{"compound": "Co-Pt-Cu compound Co₂Pt₂Cu₃", "space_group": "R3m", "method": "PET-OMat-S (machine-learned potential)", "bulk modulus [GPa]": 182}
{"compound": "indium gallium aluminum phosphide InGa₃Al₂P₆", "space_group": "C2", "system": "neutral Pᵢ center, 36-atom cell, from the pure elements", "method": "r²SCAN", "defect formation energy [eV]": 3.24}
{"compound": "Bi2InO4F", "space_group": "C2/m", "system": "(010) surface, 3.4 Å film", "method": "r2SCAN+D3(BJ)", "electron affinity [eV]": 2.88}
{"compound": "magnesium zinc cadmium selenide Mg₃Zn₄Cd₂Se₉", "space_group": "Cm", "method": "LDA", "remark": "doubtful: it includes the strain energy of another functional's geometry", "energy of formation [eV/atom]": -0.81}
{"compound": "PbBrI (001) surface", "space_group": "Pnma", "system": "10.6 Å film", "method": "HSE06", "calculated band gap [eV]": 3.05}
{"compound": "CaH₂PbO₂Br₂", "space_group": "Cm", "method": "GGA-PBEsol", "calculated widest gap near the Fermi level [eV]": 3.125, "calculated gap between filled and empty levels [eV]": 3.125}
{"compound": "tetragonal thallium monosulfide (101) surface", "space_group": "I4/mcm", "system": "5.1 Å film", "method": "SCAN", "remark": "doubtful: it includes the strain energy of another functional's geometry", "surface energy [J/m2]": 0.24}
{"compound": "Mg-La-Au-Sn compound Mg₂La₃Au₃Sn", "space_group": "Amm2", "system": "(010) surface, 6.5 Å film", "method": "HISS", "density of states within about 0.2 eV of the Fermi level [states/eV per atom]": 0.841}